An O atom (bonded to 2 Ga and 1 Zn; 3.34 Å from the defect) at interstitial H (charge +1; as a hydroxyl; nearest metals In at 2.4 Å, In at 2.6 Å, Ga at 2.9 Å, Ga at 3.0 Å and Zn at 3.2 Å) in amorphous InGaZnO4 of low density (5.24 g/cm³) was studied in HSE06 on r²SCAN geometries (remark: such values missed their lab check; a learned potential made the glass), where its quadrupole coupling C_Q of ¹⁷O equals -4.98 MHz.